Calculated properties

With HSE06, we obtain for Al on Ga's site next to Zn on Ga's site in InGaZnO4 (P2/m) (Ga and Zn ordered in rows, charge 0, spin 1/2, about Cs symmetry, nucleus: In with 6 O at 2.15 to 2.23 Å, 4.42 Å from the atom with the most spin, mean of 2 alike) (remark: the isotropic part lacks core polarization) a ¹¹⁵In isotropic hyperfine constant of -14.8 MHz and an axial hyperfine parameter b for indium-115 (with A∥ = a + 2b) of 0.60 MHz.

With DD-PBE0 on HSE06 geometries, we obtain for the complex formed by the hydrogen interstitial and an indium vacancy in c-indium(III) oxide (charge -1, spin 1/2, on the In site with 6 O at a mean 2.19 Å, about C1 symmetry, nucleus: In with 6 O at 2.13 to 2.26 Å, 4.77 Å from the atom with the most spin) (remark: this charge is never the stable one; the isotropic part lacks core polarization) a ¹¹⁵In isotropic hyperfine constant of -26.0 MHz and an axial hyperfine parameter b for indium-115 (with A∥ = a + 2b) of 1.53 MHz.